Calculated properties

formula, case, method, remark, result
Ru(C2H5)(CO)2(a) → Ru(CO)2(a) + C2H5(a) on the ruthenium (0001) surface, -, RPBE//rev-vdW-DF2, this method puts whole depositions too far uphill, "energy change of the surface reaction, each species adsorbed on its own 0.50 eV"
GaN(10-10) clean surface, "reaction Ga(CH3)3(g) → Ga(CH3)2* + CH3* (dissociative adsorption; Ga(CH3)2 goes to the N atom and CH3 to the Ga atom) at two top atoms that surface each other across a trough (bare Ga and bare N), 1.32 nm² cell", r²SCAN+rVV10, -, Bader charge on the reacting N atom in the transition state -1.62 e; Bader charge on the reacting C atom in the transition state -0.47 e
gaseous VOF, name: fluorooxovanadium, ωB97X-D3(BJ), -, "ω_harm (mode 1 of 3, numbered by increasing wavenumber) 129 cm⁻¹; ω_harm (mode 2 of 3, numbered by increasing wavenumber) 637 cm⁻¹; ω_harm (mode 3 of 3, numbered by increasing wavenumber) 1092 cm⁻¹"
cyclo[C(C)CHCHCHCH] on Ni-terminated δ-Ni2Si(100) (axes b < a < c), -, r²SCAN+rVV10//rev-vdW-DF2, the same calculation in rev-vdW-DF2 missed its lab check, formation energy with CH4(g) and H2(g) as reference states 7.76 eV